DFT results

Na2Sc3Cl8 (space group Cm) by DFT-r2SCAN => nearest neighbours (Sc–Cl) 2.56 Å, nearest neighbours (Na–Cl) 2.67 Å
Y2MgHfO6 (space group P21/c) by DFT-r2SCAN => nearest neighbours (Hf–O) 2.06 Å, nearest neighbours (Mg–O) 2.08 Å, nearest neighbours (Y–O) 2.23 Å
CsTlMgBr6 (space group P312) by r2SCAN+rVV10 => nearest neighbours (Mg–Br) 2.67 Å, nearest neighbours (Tl–Br) 2.76 Å, nearest neighbours (Cs–Br) 3.57 Å
Ag2Au (space group I4/mmm) by DFT-r2SCAN => nearest neighbours (Ag–Ag) 2.89 Å, nearest neighbours (Au–Au) 2.89 Å